Q: What does harmonic transition-state theory on rev-vdW-DF2 give for the elementary step BH₃* → BH₂* + H* on Mo(110) precovered with 2.3 cyclopentadienyl groups per nm² (lateral cell area: 1.75 nm²) (remark: this method missed its lab check on clean surfaces' barriers; the barrier may be too high, as the path starts above the reactants' lowest state; any barrier to entering the layer is left out)?
A: The log10 of the reactive sticking coefficient at 300 °C, neglecting site blocking by the layer is 0.0.

Task: estimate the DFT (PBEsol) result for Mn_5 on clean RuAl(110) (lowest-energy structure found, unreacted with the surface) (remark: the same calculation in r2SCAN+rVV10 missed its lab check).
Answer: E_b/n relative to isolated adatoms (positive = attractive) 0.20 eV, E_b/n relative to isolated gas-phase atoms (positive = bound) 4.09 eV and ΔE of fission into supported clusters of size 3 and 2 0.66 eV

Task: estimate the ωB97X-D3(BJ) result for the product complex for the gas-phase protonolysis reaction InCl₂F + HCl → InCl₃ + HF (singlet state).
Answer: d(H–F) for the bond formed by the reaction 0.95 angstrom and Mayer bond order of the new H–F bond made by the reaction 0.89

Q: What does harmonic transition-state theory on optB88-vdW//rev-vdW-DF2 give for the elementary step CH₂CHO* + * → CH₂CO* + H* on Pt(111) (remark: the same calculation in rev-vdW-DF2 missed its lab check on barriers)?
A: The log10 of the forward rate coefficient in s⁻¹ at 200 °C is 10.2, the log10 of the forward rate coefficient in s⁻¹ at 300 °C is 10.7, the log10 of the forward rate coefficient in s⁻¹ at 400 °C is 11.1 and the log10 of the backward rate constant in site⁻¹ s⁻¹ at 300 °C and unit coverages is 4.5.

Task: estimate the r2SCAN meta-GGA result for wurtzite ZnO with Mn on 16.7% of the cation sites (stress-free, one quasi-random Zn40Mn8O48 cell, lowest unconstrained path found for polarization reversal in 48 formula units) (remark: not checked against measurements; a structure has almost no gap, so the k-mesh may be too coarse; an electronic state is unsure).
Answer: polarization switching barrier 58.4 meV per formula unit

Q: What does rev-vdW-DF2 give for Fe_5 on clean Si(100)-p(2×2) with buckled dimers (lowest-energy structure found, unreacted with the surface) (remark: the same calculation in r2SCAN+rVV10 missed its lab check; an atom lies within the surface; rests on an intact structure that is metastable against reacting with the surface; the flat form isn't level)?
A: The energy per atom relative to the bulk metal is 0.76 eV and the E_b/n relative to isolated gas-phase atoms (positive = bound) is 4.27 eV.

Q: What does r2SCAN meta-GGA give for an O atom (bonded to 2 In and 1 Zn; 3.88 Å from the defect) at interstitial H (charge -1; as a hydroxyl; nearest metals In at 2.5 Å, In at 2.5 Å, Zn at 2.5 Å, In at 2.6 Å and In at 2.7 Å) in amorphous InGaZnO_x (In/Ga/Zn molar ratio 5/1/3) (remark: not checked against measurements; a learned potential made the glass; it may ionize in a larger cell; metals trap two of the electrons, and in HSE06 such forms are almost never as stable as charge +1; includes a lasting rearrangement of the glass; without the cell's charged background, about 0.2 eV higher per unit of positive charge; with the core hole its sign may differ)?
A: The O 1s XPS binding energy shift (initial-state approximation) referenced to the mean of all O sites in the defect-free film is -0.34 eV and the initial-state chemical shift of the O 1s XPS binding energy from the same atom's defect-free value is -0.23 eV.

Task: estimate the HSE06 hybrid DFT result for the Ag(Zn)–Na(Zn) pair in cubic zinc sulfide (most favourable atomic arrangement for each defect charge) (remark: the pair may not be bound; not checked against measurements).
Answer: defect relaxation volume in charge state -2 at E_F = E_VBM 20.3 Å^3, relaxation volume ΔV_rel of the -2 charge state, Fermi energy at the conduction band edge 0.0 Å^3, minimum dE_f/dε over defect orientations for biaxial tensile strain in the (001) plane, q = -2, E_F at the VBM -85 meV/%, maximum dE_f/dε over defect orientations for biaxial tensile strain in the (001) plane, q = -2, E_F at the VBM -63 meV/%, strain sensitivity of the defect formation energy under [110] uniaxial tensile stress, signed minimum over orientations (q = -2, Fermi level at VBM) -44 meV/% and maximum strain derivative of the defect formation energy over orientations, uniaxial tension along [110], charge state -2, Fermi level at the VBM -23 meV/%

Q: What does r2SCAN meta-GGA give for a Zn atom (bonded to 4 O at 1.90 to 2.06 Å) (the lower in coupling of 2 such) in a-InZnO (In:Zn = 1:2) (melt-quench model no. 5, without defects) (remark: such values missed their lab check; a learned potential made the glass)?
A: The C_Q(⁶⁷Zn) is 18.4 MHz and the EFG asymmetry parameter η is 0.83.

Task: estimate the RPBE//rev-vdW-DF2 result for Ta(CH₃)₃Cl₂/Al₃Ta(110) (Al termination, CH₃ precoverage 7.2 nm⁻²) (lateral cell area: 1.4 nm²) (remark: the same calculation in rev-vdW-DF2 missed its lab check on clean surfaces; the layer has a lower arrangement that the search missed).
Answer: E_ad (negative = bound) 0.29 eV

Task: estimate the LAK on r2SCAN geometries result for an O atom (bonded to 3 In and 1 Ga; 3.37 Å from the defect) at an O vacancy holding one H (charge +1; as H on metal; the missing O was bonded to 3 In and 1 Ga; nearest metals Ga at 1.8 Å, In at 2.2 Å, In at 2.3 Å, In at 2.8 Å and Ga at 3.4 Å) in a-InGaO (In:Ga = 3:1) (remark: such values missed their lab check; a learned potential made the glass).
Answer: ¹⁷O QCC (C_Q) -3.07 MHz

Q: What does HSE06 hybrid DFT give for the Si(Ge)–Fᵢ pair in diamond-cubic germanium (space group Fd3̄m) (at the measured lattice, charge +1, C1 symmetry, local vibrational mode: the 3rd highest of 4, an asymmetric Ge-Si-Ge stretch)?
A: The harmonic mode frequency ω (64-site supercell, Brillouin zone sampled at one point) is 412 cm⁻¹.

Task: estimate the HSE06 hybrid DFT result for vanadium replacing Ge in argutite (germanium dioxide) (charge -1, spin 1, about D2h symmetry, nucleus: O with 2 Ge at 1.84 to 1.85 Å and 1 V at 1.97 Å, 1.97 Å from the atom with the most spin, mean of 4 alike).
Answer: ¹⁷O A-tensor eigenvalue of smallest magnitude 1.75 MHz, intermediate-magnitude principal value of the ¹⁷O hyperfine tensor 4.14 MHz, principal component of A(¹⁷O) with the largest absolute value 5.13 MHz and core contribution to the ¹⁷O Fermi contact term 0.17 MHz

Task: estimate the DD-PBE0 on HSE06 geometries result for the Al(Si)–Al(Si) pair in sinoite (disilicon dinitride oxide) (charge -1, spin 1/2, about C1 symmetry, nucleus: Si with 1 O at 1.63 Å and 3 N at 1.71 to 1.73 Å, 4.33 Å from the atom with the most spin) (remark: the isotropic part lacks core polarization).
Answer: isotropic ²⁹Si hyperfine parameter A_iso -4.20 MHz and anisotropic ²⁹Si hyperfine constant b (A∥ = a + 2b) -0.62 MHz

Task: estimate the r2SCAN ΔSCF on r2SCAN+rVV10 geometries result for an F atom (bonded to C; one of 6 alike) of intact adsorbed hexafluorobutadiene on bare Si0.5Ge0.5(100), with buckled dimers (p(2×2)) (coverage 0.82 per nm²) (remark: not checked against measurements; one random arrangement of the alloy).
Answer: core-level F 1s binding-energy shift relative to F bonded to C in gaseous C₄F₆, a mean over 6 such atoms -3.14 eV, initial-state term of the F 1s core-level binding-energy shift relative to F with an C neighbour in gaseous C₄F₆, averaged over 6 such atoms -1.05 eV and fluorine 1s shift, final-state (screening) part, relative to F bonded to C in gaseous C₄F₆, averaged over 6 such atoms -2.09 eV

Q: What does r2SCAN + defect scattering theory give for the Tiᵢ–V(Ni) pair in Ni₂Al₃ (space group P3̄m1) (in a hole beside the vacant site) (remark: not checked against measurements)?
A: The direction-averaged residual resistivity per atomic percent in the dilute limit is 37.0 μΩ cm per at.%, the dρ_0,a/dc (c → 0) is 29.3 μΩ cm per at.% and the dilute-limit defect resistivity per at.% for current along c is 52.4 μΩ cm per at.%.